Calculated properties

* cubic barium zirconium oxide, 8 GPa, initial space group Amm2: GW (G0W0@PBE) theoretical electronic band gap 4.78 eV [observed: BaZrO3 (cubic perovskite, Pm-3m) at ambient pressure: band gap = 5.3 eV]
* tetragonal Ag3Co3Fe2 (space group P4mm), -0.75% axial strain in the [001] direction: GGA-PBE (remark: doubtful) degree of spin polarisation around E_F -50.48 %
* tetragonal O2PbZn (space group P4mm): rev-vdW-DF2 cell volume per atom 16.4 Å³/atom
* trigonal Hf3LaLiO9Pb (space group P3m1): HSE06@PBE theoretical electronic band gap 6.03 eV